First-principles data

Sc3Cu3Se4S2 (Cm) by LDA (remark: doubtful) => electron band mass 0.71 m_0
monoclinic As4 Mg1 (P2$_{1}$/c) by r²SCAN+rVV10 => electron band mass 0.31 m_0
orthorhombic Bi1 Li6 O8 Ta1 (Fmm2) by HSE06 => electron band mass 1.05 m_0
monoclinic Bi1 In4 La3 O12 (Pm) by r²SCAN => electron band mass 1.10 m_0
tetragonal Ag1 Li1 O2 Sr1 (P$\bar{4}$m2) by PBEsol => electron band mass 0.58 m_0
BaAlGaSe4 (Ama2) by LDA => electron band mass 0.44 m_0
monoclinic Ba1 O3 Sb1 (C2/m) by LDA (remark: doubtful) => electron band mass 0.26 m_0
trigonal Pt1 Se6 Sn1 Ti1 (P312) by r²SCAN+rVV10 (remark: doubtful) => electron band mass 1.11 m_0
orthorhombic ordered PbS$_{0.5}$Se$_{0.5}$ (Fmmm) by PBEsol (remark: doubtful: the gap is so narrow that the bands may be inverted) => electron band mass 0.12 m_0
monoclinic At1 I1 Pb1 (Cm) by LDA => electron band mass 0.22 m_0
hexagonal Ba1 Br1 I1 (P$\bar{6}$2m) by r²SCAN => electron band mass 0.58 m_0
tetragonal Ag2 Cr1 O16 Sc2 W3 (P$\bar{4}$m2) by PBEsol (remark: doubtful) => electron band mass 5.16 m_0
trigonal Ca2 N2 Sr1 (P$\bar{3}$m1) by PBEsol => electron band mass 0.26 m_0
tetragonal ordered Ga$_{0.8}$Al$_{0.2}$P$_{0.8}$As$_{0.2}$ (I$\bar{4}$m2) by r²SCAN+D3(BJ) => electron band mass 0.36 m_0
tetragonal At1 Ca1 F1 (P4/nmm) by vdW-DF2 => electron band mass 0.25 m_0
rhombohedral O3 Pb1 Zr1 (R$\bar{3}$) by r²SCAN => electron band mass 1.00 m_0
orthorhombic La1 N2 O1 Ta1 (Pmc2$_{1}$) by optB88-vdW => electron band mass 0.66 m_0
ordered ReS1.5Se0.5 (P-1), sheet, number of layers: 2 by TASK => electron band mass 0.58 m_0
CsRbMgI4 (I4mm) by r²SCAN => electron band mass 0.48 m_0
monoclinic N1 P7 Si8 (Cm) by vdW-DF2 (remark: doubtful: the gap is so narrow that the bands may be inverted) => electron band mass 0.51 m_0
orthorhombic F1 O7 Sb1 Ta2 (Cmmm) by mBJ => electron band mass 0.36 m_0
chalcopyrite CuAlSe2 (I-42d) by WC => electron band mass 0.11 m_0
monoclinic Ac1 La1 Se1 Te3 Tl2 (Pm) by r²SCAN => electron band mass 0.78 m_0
monoclinic ordered Sn$_{0.5}$Ge$_{0.5}$S$_{0.75}$Se$_{1.25}$ (Pm) by r²SCAN+D3(BJ) => electron band mass 0.46 m_0
CsRbNb2N4 (F-43m) by PBEsol => electron band mass 0.33 m_0
monoclinic Al1 Ga3 N6 Sc2 (C2/m) by r²SCAN+SOC => electron band mass 0.60 m_0
triclinic ordered In$_{0.5}$Ga$_{0.5}$SeTe (P1) by r²SCAN => electron band mass 0.23 m_0
orthorhombic Ba1 Hf2 Pb1 S8 Sr2 (Amm2) by HSE06 (remark: doubtful) => electron band mass 0.27 m_0
monoclinic ordered AtBr$_{2.5}$Cl$_{0.5}$ (Cm) by SCAN+rVV10 => electron band mass 0.59 m_0
monoclinic Br6 Ge1 Mn2 (C2/m) by LDA+U (remark: doubtful: differences from other cells or methods may come from unequal k-meshes, smearings or other settings) => electron band mass 0.59 m_0
hexagonal Br2 I1 Na1 (P6$_{3}$/mmc) by PBEsol => electron band mass 0.40 m_0
monoclinic Br1 Cl3 I2 Rb2 Te1 (Cm) by PBEsol (remark: doubtful) => electron band mass 0.53 m_0